| Formula | Space group | Case | Theory | Remark | Result |
|---|---|---|---|---|---|
| Ga₃AlP₂As₂ | Cm, No. 8 | (010)-oriented surface, film 9.8 angstroms in thickness | PBEsol | - | CBM depth below vacuum 4.5 eV |
| Bi₂Sb₂S₃Te₃ | - | Hf replacing Sb (site 1 of 2) in a sheet, 1 out of 4 | PBE | - | cell length a 4.277 Å; length of lattice vector b 7.248 Å; out-of-plane distance between the outermost atoms 7.123 Å; average nearest-neighbor distance at the 6-coordinate dopant site 2.770 Å; ΔA_atom/A_atom 1.815 % |
| ordered K₄Sb₀.₅P₂.₅ | Amm2, No. 38 | - | PBE | - | ρ_calc 2.147 g/cc; average distance from each atom to its closest neighbor 2.941 Å; cell length a 15.36 Å; length of lattice vector b 5.045 Å; c-axis length 11.76 Å; average nearest-neighbor distance for antimony atoms 2.526 Å |
| TaNbN | P4/nmm, No. 129 | (100)-oriented surface, film 7.8 angstroms in thickness | PBE | doubtful: it includes the strain energy of another functional's geometry | surface energy γ 2.4 J/m2 |